CrMo<sub>3</sub>Ru<sub>2</sub> [R-3m], ε<sub>biax</sub> = +1.2% in the (11-20) plane / r²SCAN+SOC / volume 14.8 Å³/atom
LuWF<sub>6</sub> [Fm-3m] / DFT (r2SCAN) (remark: doubtful) / lowest optical phonon at the zone centre (negative if imaginary) 42.82 cm⁻¹
TiZnIr2 [P4/mmm] / DFT (PBEsol) / bulk modulus 251 GPa
TaNi<sub>5</sub> [P-62m] / HISS / calculated band gap 0.00 eV
CuNbO<sub>3</sub> [C2/m] / hybrid DFT (HSE06) / mean distance from Nb to its 6 nearest neighbours 2.000 Å
LiZrRhSi [F-43m] / BEEF-vdW / calculated band gap 1.54 eV
CdSb2 [I4122], +1.5% biaxial strain in the (110) plane / DFT (PBEsol) / density of states within about 0.2 eV of the Fermi level 0.147 states/eV per atom / energy relative to the unstrained cell 3.318 meV/atom / mean in-plane stress, positive in tension 1.100 GPa
TaTi<sub>2</sub>Al<sub>4</sub> [I4/mmm] / r²SCAN+SOC / volume 16.2 Å³/atom
Pb2ZrTiO6 [Cm] / hybrid DFT (HSE06) / volume 13.8 Å³/atom
SnGe<sub>6</sub>C [P3m1], uniaxial [0001] strain of +2.25% / DFT (r2SCAN) (remark: without LO-TO splitting) / highest zone-center phonon 572 cm-1
ZrNiGe [P63mc] / DFT (r2SCAN) (remark: doubtful) / resistivity from phonons at 300 K (in the basal plane) 30.55 μΩ cm / resistivity from phonons at 300 K (along c) 97.64 μΩ cm / electron-phonon coupling constant λ 0.300 / electrons' mean free path at 300 K 51.81 nm
ZnNiP [P4/nmm] / PET-OMat-S (machine-learned potential) / lowest optical phonon at the zone centre (negative if imaginary) 90.49 cm⁻¹